DFT results

YMoBO6 (P21, No. 4) was studied in r2SCAN, where its net magnetic moment μ equals 0.00 μ_B/atom.
Within HSE06+D3, C2N4Cl2 (P21/c, No. 14) is found to have a net magnetic moment μ of 0.00 μ_B/atom.
Hg2ZnS3 (Pc, No. 7) was studied in r2SCAN+rVV10, where its net magnetic moment μ equals 0.00 μ_B/atom.
Within r2SCAN, CuGaSi2 (P3m1, No. 156) is found to have a net magnetic moment μ of 0.00 μ_B/atom.
AlGe2N3 (P3m1, No. 156) was studied in r2SCAN, where its net magnetic moment μ equals 0.00 μ_B/atom.
La2Co3 (Cmce, No. 64) was studied in r2SCAN, where its net magnetic moment μ equals 0.00 μ_B/atom.
BaMnTaN3 (Fddd, No. 70) was studied in r2SCAN, where its net magnetic moment μ equals 0.00 μ_B/atom.
Within r2SCAN+U, Ni7O8 (C2/m) is found to have a net magnetic moment μ of 0.00 μ_B/atom.
Within r2SCAN, Zn2PN3 (Cmc21) is found to have a net magnetic moment μ of 0.00 μ_B/atom.
LuO (Fm-3m) was studied in r2SCAN, where its net magnetic moment μ equals 0.00 μ_B/atom.
Within r2SCAN, CoPd2Te2 (Ibam, No. 72) (remark: the magnetic order is undecided) is found to have a net magnetic moment μ of 0.00 μ_B/atom.
Ni2CuC2 (R-3m) was studied in r2SCAN, where its net magnetic moment μ equals 0.00 μ_B/atom.
D03-ordered triiron aluminide was studied in r2SCAN, where its net magnetic moment μ equals 1.86 μ_B/atom. When Fe3Al (Fm-3m) is measured, the saturation moment per atom is 1.3 μB.
Li3WO4(OH) (Cc, No. 9) was studied in r2SCAN, where its net magnetic moment μ equals 0.00 μ_B/atom.
Within r2SCAN+rVV10, Ru3P4 (I4122, No. 98) is found to have a net magnetic moment μ of 0.00 μ_B/atom.
Zn3Sc2N4 (R-3m) was studied in r2SCAN, where its net magnetic moment μ equals 0.00 μ_B/atom.
Within r2SCAN+rVV10, SnMo6S8 (R-3) is found to have a net magnetic moment μ of 0.00 μ_B/atom.
ThGaSi (P-6m2, No. 187) was studied in r2SCAN, where its net magnetic moment μ equals 0.00 μ_B/atom.
Within r2SCAN+U, MgCo2O3 (Cmc21, No. 36) is found to have a net magnetic moment μ of 0.00 μ_B/atom.
ZrNbMoN5 (P21/c, No. 14) was studied in r2SCAN, where its net magnetic moment μ equals 0.00 μ_B/atom.
Within r2SCAN, CaMnTiN3 (Pmmn, No. 59) is found to have a net magnetic moment μ of 0.00 μ_B/atom.
Within r2SCAN, palladium diarsenide (PdAs2) (Pa-3, No. 205) is found to have a net magnetic moment μ of 0.00 μ_B/atom.
Within r2SCAN, NbV4Ga3 (P4/mmm, No. 123) is found to have a net magnetic moment μ of 0.00 μ_B/atom.
CuTaWO7 (P21) was studied in r2SCAN+rVV10 (remark: the magnetic order is undecided), where its net magnetic moment μ equals 0.05 μ_B/atom.
LiBa4GaSb4 (P21, No. 4) was studied in r2SCAN+rVV10, where its net magnetic moment μ equals 0.00 μ_B/atom.
Within r2SCAN, Mn7C3 (P63mc, No. 186) is found to have a net magnetic moment μ of 0.00 μ_B/atom.
Within r2SCAN, Mn2NiPdCu4 (P4/mmm, No. 123) is found to have a net magnetic moment μ of 0.00 μ_B/atom.
Within r2SCAN, BaCo2NbN3 (Pmc21, No. 26) (remark: the magnetic order is undecided) is found to have a net magnetic moment μ of 0.43 μ_B/atom.
Within r2SCAN+U, CoMn3O4 (Amm2, No. 38) is found to have a net magnetic moment μ of 0.00 μ_B/atom.
Within r2SCAN, Ti2Zn3Sn (P63/mmc) is found to have a net magnetic moment μ of 0.00 μ_B/atom.
Ru3Pd (P-6m2, No. 187) was studied in r2SCAN, where its net magnetic moment μ equals 0.00 μ_B/atom.
Mg17In10O28(O2)4 (Cm, No. 8) was studied in r2SCAN, where its net magnetic moment μ equals 0.00 μ_B/atom.